First-principles data

Compound	Space group	System	Functional	Remark	Result
Re2Al	I4/mmm, no. 139	missing aluminum atom (v_Al)	RPBE + transition-state theory with r2SCAN vibrations	the same calculation in r2SCAN missed its lab check on diffusion in compounds	log10 of the defect's own diffusion coefficient in cm²/s at 300 °C (in the basal plane) -27.5
calcium monosilicide	Cmcm, no. 63	missing silicon atom (v_Si)	RPBE + transition-state theory with r2SCAN vibrations	the same calculation in r2SCAN missed its lab check on diffusion in compounds; a lower path may exist	log10 of the defect's own diffusion coefficient in cm²/s at 300 °C (along b) -26.7
AuAl	P21/m, no. 11	missing gold atom (v_Au), angle between the a and c axes of 92°	r2SCAN + transition-state theory with r2SCAN vibrations	this method missed its lab check on diffusion in compounds; a lower path may exist; the path runs obliquely to this direction	log10 of the defect's own diffusion coefficient in cm²/s at 300 °C (across (001)) -12.7
Al3Lu	Pm-3m	Lu on Al's site paired with one Al vacancy	PBEsol + transition-state theory with r2SCAN vibrations	the same calculation in r2SCAN missed its lab check on diffusion in compounds	log10 of the defect's own diffusion coefficient in cm²/s at 300 °C -11.6
missing copper atom on the C2/m CuAl(20-1) surface terminated by both aluminum and copper	-	lowest-energy p(1×1) displacement pattern found for the top atoms, Miller indices for β = 125°	RPBE + transition-state theory with r2SCAN vibrations	the same calculation in r2SCAN missed its lab check on pure metals' adatoms; this form of the face wouldn't be stable in equilibrium	log10 of the defect's own diffusion coefficient in cm²/s at 300 °C (along [0-10]) -7.5
Al4Ca	I4/mmm	Al vacancy	RPBE + transition-state theory with r2SCAN vibrations	the same calculation in r2SCAN missed its lab check on diffusion in compounds; the barrier is too low for transition-state theory	log10 of the defect's own diffusion coefficient in cm²/s at 300 °C (in the basal plane) -3.8
ZrAl	Cmcm	Zr vacancy	RPBE + transition-state theory with r2SCAN vibrations	the same calculation in r2SCAN missed its lab check on diffusion in compounds; its lowest form is Al vacancy plus Al on Zr's site	log10 of the defect's own diffusion coefficient in cm²/s at 300 °C (along b) -20.0
IrSi	Pnma	Ir on Si's site paired with one Si vacancy	PBEsol + transition-state theory with r2SCAN vibrations	the same calculation in r2SCAN missed its lab check on diffusion in compounds; the perfect crystal would probably distort at 0 K; the crystal distorts easily, so it may depend on the cell	log10 of the defect's own diffusion coefficient in cm²/s at 300 °C (along b) -10.6
Ta vacancy on the Si-terminated (211) surface of CuAl2-type Ta2Si	-	bulk-terminated surface	RPBE + transition-state theory with r2SCAN vibrations	the same calculation in r2SCAN missed its lab check on pure metals' adatoms; another, rearranged cut of this plane is lower; this ideal face wouldn't be stable in equilibrium	log10 of the defect's own diffusion coefficient in cm²/s at 300 °C (across [-111]) -27.6
Pd2Al3	P-3m1, no. 164	missing palladium atom (v_Pd)	PBEsol + transition-state theory with r2SCAN vibrations	the same calculation in r2SCAN missed its lab check on diffusion in compounds	log10 of the defect's own diffusion coefficient in cm²/s at 300 °C (in the basal plane) -19.3
vacant Si site on the Si-terminated (010) facet of TiSi2 in the C49 structure	-	bulk-truncated surface, most stable termination	RPBE + transition-state theory with r2SCAN vibrations	the same calculation in r2SCAN missed its lab check on pure metals' adatoms; this ideal face wouldn't be stable in equilibrium	log10 of the defect's own diffusion coefficient in cm²/s at 300 °C (across [100]) -7.0; log10 of the surface mass-transport diffusivity δD in cm³/s at 100 °C (across [100], stoichiometric crystal) -24.1; log10 of the surface mass-transport diffusivity δD in cm³/s at 300 °C (across [100], stoichiometric crystal) -19.8; log10 of the surface mass-transport diffusivity δD in cm³/s at 400 °C (across [100], stoichiometric crystal) -18.6
zirconium monosilicide	Cmcm, no. 63	Si_Zr-V_Zr pair	RPBE + transition-state theory with r2SCAN vibrations	the same calculation in r2SCAN missed its lab check on diffusion in compounds; a lower path may exist	log10 of the defect's own diffusion coefficient in cm²/s at 300 °C (along a) -24.9